formula; symmetry; case; theory; cell length a [angstrom]; c [angstrom]; volumetric mass density [g cm⁻³]; average nearest-neighbor distance ⟨dNN⟩ [angstrom]; shortest Ga–neighbor distance in the first coordination shell [angstrom]; longest Ga bond length in the first coordination shell [angstrom]
CuAu-ordered GaAlN2; P-4m2; -1.5% biaxial strain in the (110) plane; PBE; 3.169; 4.395; 4.695; 1.913; 1.959; 1.959